DFT results

orthorhombic SnZnO3 (Pnc2), neutral antisite Sn on the Zn sublattice (Sn_Zn), 40-atom host supercell, chemical potentials taken from the elemental phases | r²SCAN (remark: doubtful) | formation energy: 2.24 eV
tetragonal Sn8La2Mg (P4/mmm), neutral Sn monovacancy (V_Sn) (site 2 of 3), 33-atom host supercell, chemical potentials taken from the elemental phases | HSE06 (remark: doubtful: it includes the strain energy of another functional's geometry) | formation energy: 0.86 eV
Sc6Sb2As3Te (C2/m), neutral Te-on-As antisite (site 1 of 2), 36-atom cell, from the pure elements | PBEsol | formation energy: 0.56 eV
cubic ordered Hf0.5Zr0.5Zn2 (F-43m), neutral antisite Zn on the Zr sublattice (Zn_Zr), 24-atom host supercell, chemical potentials taken from the elemental phases | PET-OMAD-S (machine-learned potential) | formation energy: 0.78 eV
PtNiAl2 (I-4m2), neutral Ni vacancy, 36-atom cell, from the pure elements | HSE06 (remark: doubtful: it includes the strain energy of another functional's geometry) | formation energy: 1.39 eV
orthorhombic GaZnSr (Imm2), neutral Ga monovacancy (V_Ga), 24-atom host supercell, chemical potentials taken from the elemental phases | PBEsol | formation energy: 1.58 eV
tetragonal Ni2CsF6 (I41/amd), neutral F monovacancy (V_F), 36-atom host supercell, chemical potentials taken from the elemental phases | HSE06 (remark: doubtful: it includes the strain energy of another functional's geometry) | formation energy: 1.41 eV
Cd2Hg2Se3Te (P3m1), neutral Hg vacancy (next to 4 Se), 32-atom cell, from the pure elements | HSE06 (remark: doubtful: it includes the strain energy of another functional's geometry) | formation energy: 2.87 eV
cubic ordered Hf0.5Zr0.5Ni2 (F-43m), neutral antisite Ni on the Zr sublattice (Ni_Zr), 24-atom host supercell, chemical potentials taken from the elemental phases | r²SCAN | formation energy: -0.22 eV
rhombohedral TlAsTe2 (R3m), neutral antisite Te on the Tl sublattice (Te_Tl), 28-atom host supercell, chemical potentials taken from the elemental phases | PBEsol | formation energy: 0.95 eV
orthorhombic Tl3RbI4 (Cmmm), neutral antisite Tl on the Rb sublattice (Tl_Rb), 32-atom host supercell, chemical potentials taken from the elemental phases | r²SCAN (remark: doubtful: it includes the strain energy of another functional's geometry) | formation energy: 1.83 eV
rhombohedral ordered Cs1.5Li1.5As (R-3m), neutral Cs monovacancy (V_Cs) (18-fold site), 32-atom host supercell, chemical potentials taken from the elemental phases | PET-OMat-S (machine-learned potential) | formation energy: 0.82 eV